First-principles data

crystal, system, method, remark, lower bound on the orders of magnitude by which uptake is faster on Ru(0001) than on AlN at 150 °C, lower bound on the orders of magnitude by which uptake is faster on Ru(0001) than on AlN at 250 °C, lower bound on the orders of magnitude by which uptake is faster on Ru(0001) than on AlN at 350 °C, "upper bound of log_10(r_Ru(0001)/r_AlN), r = uptake rate, at 150 °C", "upper bound of log_10(r_Ru(0001)/r_AlN), r = uptake rate, at 250 °C", "upper bound of log_10(r_Ru(0001)/r_AlN), r = uptake rate, at 350 °C"
"bare Ru(0001) versus AlN(0001), with NH2 on three in four of the top Al atoms and NH3 on the rest", "initial uptake of (benzene)(1,3-cyclohexadiene)ruthenium with no inhibitor, precursor at 10 Pa", transition-state theory on rev-vdW-DF2//r2SCAN+rVV10 (no better than guessing on published processes), "this method missed its lab check on sticking probabilities; first steps on ideal surfaces, not a film's selectivity; the limits are for a further step that takes 1 s or no time; this approach missed its lab check on selectivity; uptake on AlN may be too low; uptake on Ru(0001) may be too high", 28.0, 23.7, 20.8, 30.9, 25.5, 21.9